At the r2SCAN+D3(BJ) level, C₃H₆N₈ (P-1, triclinic) (at 1 gigapascals) shows a longest C bond length in the first coordination shell of 1.386 Å and a volumetric change of -4.120 %.
At the GGA-PBEsol level, α-cristobalite germanium(IV) oxide (+1.6% (100) biaxial strain) shows a hole effective mass (harmonic mean over directions) of 2.858 m₀, an elastic strain energy of 0.632 meV atom⁻¹ and a ⟨σ∥⟩ (tension positive) of 0.735 GPa.
According to HSE06+D3, O2BrF (Cc) has a calculated minimum direct band gap of 4.575 eV.
According to HSE, AsNiZn (P4/nmm, tetragonal) (remark: doubtful: it includes the strain energy of another functional's geometry) has a formation energy per atom of -0.31 eV/atom.